Formula, Symmetry, Case, Method, Remark, Bulk elastic modulus [GPa]
rhombohedral SbScO3, R3m, -, DFT-PBEsol, -, 86
tetragonal K3Tl2Br5, I4/mmm, -, MACE-MPA-0 (machine-learned potential), -, 15
tetragonal CaCu2GeS4, I-42m, -, MACE-MPA-0 (machine-learned potential), -, 56
monoclinic Cd3SnPb2As3Sb3, Cm, -, DFT-r2SCAN, -, 42
Y2Fe3CoGe4, C222, -, MACE-MPA-0 (machine-learned potential), -, 116
tetragonal W2RuPt, P4/mmm, with the lattice vectors of W2RuNi, PET-OMat-S (machine-learned potential), -, 410
tetragonal In2GaPSb2, I-4m2, -, DFT (LDA), -, 56
tetragonal Cd4SSe2Te, I-42m, -, PET-OMat-S (machine-learned potential), -, 44
Mo3GaC2, P63/mmc, -, PET-OMat-S (machine-learned potential), -, 200
monoclinic Ag2CaCl4, C2/m, -, DFT-PBEsol, -, 23
PbSnS3, Cmcm, -, DFT-r2SCAN, -, 43
rhombohedral PbSnO3, R-3, -, PET-MAD-S 1.6 (machine-learned potential), doubtful: it relaxed to a cell whose proportions differ from the given one's by over 8%, 40
hexagonal ScPd6Si2, P-62m, -, PET-MAD-S 1.6 (machine-learned potential), -, 152
cubic TaZn2, Fd-3m, -, DFT-PBEsol, -, 172
monoclinic Li2Ge2S3, C2/m, -, PET-MAD-S 1.6 (machine-learned potential), -, 25
orthorhombic Nb2Ru3IrCo2, Pmm2, -, SevenNet-0 (machine-learned potential), -, 231
tetragonal Ba2Zr2O5, P4/mmm, -, DFT (LDA), -, 129
hexagonal La3Ag2NiSn3, P-62m, -, DFT-PBEsol, -, 75
tetragonal Co2PtPd, P4/nmm, -, PET-OMat-S (machine-learned potential), -, 168
tetragonal HfPd2In, P4/mmm, -, DFT-r2SCAN, -, 127
PbGe2Se2Te, P3m1, -, MACE-MPA-0 (machine-learned potential), -, 31
tetragonal Ba2LuO3F, P4/nmm, -, SevenNet-l3i5 (machine-learned potential), -, 77
tetragonal KMn4As3, P4/mmm, -, PET-OMat-S (machine-learned potential), doubtful: it relaxed to a cell whose proportions differ from the given one's by over 8%, 42
rhombohedral Nb3Co3Al2, R32, -, MACE-MPA-0 (machine-learned potential), -, 191